First-principles data

Q: What does r2SCAN+rVV10 give for the (1 0 1) face of CrCuAl [P4/nmm] (8.3 Å thick layer)?
A: The surface energy per unit area is 2.67 J m-2.

Task: estimate the HSE06 hybrid DFT result for the (1 0 0) face of ordered Cd0.6Hg0.4S0.6Se0.4 [C2] (9.4 Å thick layer).
Answer: surface energy per unit area 0.51 J m-2

Task: estimate the HSE06 hybrid DFT result for the (1 0 1) face of Ru2IrSi3 [P4/mmm] (5.6 Å thick layer) (remark: doubtful: it includes the strain energy of another functional's geometry).
Answer: surface energy per unit area 1.95 J m-2

Task: estimate the PET-OMat-S (machine-learned potential) result for the (1 1 0) face of Cs2GeBr6 [Fm-3m] (3.8 Å thick layer).
Answer: surface energy per unit area 0.08 J m-2

Q: What does r2SCAN meta-GGA give for the (1 0 0) face of double perovskite Cs2AgAuCl6 [I4/mmm] (7.2 Å thick layer)?
A: The surface energy per unit area is 0.17 J m-2.

Task: estimate the r2SCAN meta-GGA result for the (0001) face of Ti6Bi2N [P-3m1] (19.2 Å thick layer).
Answer: surface energy per unit area 1.52 J m-2

Task: estimate the HISS result for the (1 0 0) face of SrTe3 [P-42_1m] (11.6 Å thick layer) (remark: doubtful: it includes the strain energy of another functional's geometry).
Answer: surface energy per unit area 0.20 J m-2

Task: estimate the optB88-vdW result for the (1 0 0) face of Ti2Ge [P4/nmm] (11.0 Å thick layer) (remark: doubtful: it includes the strain energy of another functional's geometry).
Answer: surface energy per unit area 2.14 J m-2

Task: estimate the HSE12s result for the (110) surface of RhCoZnAl [F-43m] (6.2 Å film) (remark: doubtful: it includes the strain energy of another functional's geometry).
Answer: surface energy per unit area 0.30 J m-2

Task: estimate the EAM (force field) result for the (1 1 0) face of Pd2Au2Cu [C2/m] (14.1 Å thick layer).
Answer: surface energy per unit area 1.54 J m-2

Task: estimate the HSE06 hybrid DFT result for the (001) surface of Y2FeC2 [C2/m] (11.3 Å film) (remark: doubtful: it includes the strain energy of another functional's geometry).
Answer: surface energy per unit area 1.89 J m-2

Q: What does HSE06 hybrid DFT give for the (10-10) face of LiSnS2 [R-3m] (5.4 Å thick layer) (remark: doubtful: it includes the strain energy of another functional's geometry)?
A: The surface energy per unit area is 0.28 J m-2.